First-principles data

magnesium tin tungsten oxide (MgSn<sub>2</sub>WO<sub>6</sub>) (No. 146); AM05 (remark: doubtful: it includes the strain energy of another functional's geometry); formation energy: -1.90 eV/atom
cesium rubidium palladium hydride (CsRbPdH<sub>4</sub>) (No. 118); MACE-MPA-0 (machine-learned potential); formation energy: -0.35 eV/atom